Simulation summary

- monoclinic copper iodide (CuI) in C2/m, no. 12, (001)-oriented surface: r2SCAN+rVV10 surface energy 0.1 J/m²
- BaAg9 in C2/m, (201) surface: PBEsol surface energy 0.8 J/m²
- tetragonal magnesium zinc sulfide (MgZnS2) in P-4m2, no. 115: r2SCAN formation energy -1.3 eV per atom
- NaRhS2 in R-3m: DD-r2SCANH with spin-orbit coupling excess of the least direct gap over the band gap by DD-r2SCANH 0.16 eV